Simulation summary

[r²SCAN+rVV10] (2×2)-O/Ru(0001) (0.25 ML, hcp hollow), surface Ru atom (bonded to O and 9 Ru, and to Si of the adsorbate; 1.2 Å below the adsorbate-free surface's top heavy atom; one of 2 alike) beside reacted Si2Cl6 (split into Cl4Si2 (on O and Ru) and 2 × Cl (on Ru)), areal coverage of 0.99 per square nanometer (remark: other products may be lower): bond distance R(Ru–O) = 2.30 angstrom, smallest bonded Ru–Ru distance = 2.58 angstrom, longest Ru-Ru bond distance = 2.71 angstrom, surface–adsorbate Ru–Si bond length = 2.67 angstrom